With PBE+D3(BJ), we obtain for WReS2TeSe (Pm) (remark: doubtful: the cell and its end members may not have kept one structure) an energy of mixing from WReS2Se2 and WReS2Te2 in the Pm structure of -6.679 meV/atom.
Calculations on W2Re2S4Te3Se (Pm) with PBE+D3(BJ) (remark: doubtful: the cell and its end members may not have kept one structure) yield an energy of mixing from WReS2Se2 and WReS2Te2 in the Pm structure of -3.002 meV/atom.